Calculated properties

Crystal; Space group; Functional; Remark; Magnetic moment [Bohr magnetons per atom]
N1 Sn1 Ti3; No. 221; r²SCAN; -; 0.58
B4 Fe1 N4; No. 166; r²SCAN; the magnetic order is undecided; 0.33
Mo1 O5 Zr1; No. 19; r²SCAN+rVV10; -; 0.00
O6 Si1 Ti2; No. 132; r²SCAN; -; 0.00